According to r²SCAN+D3(BJ)-ATM, Al substituting for Sn (next to 6 As) in cubic Sn₄As₃P (Pm3̄m) (on 1 of 16 sublattice sites) has a density of states within about 0.4 eV of the Fermi energy of 0.312 states/eV per atom.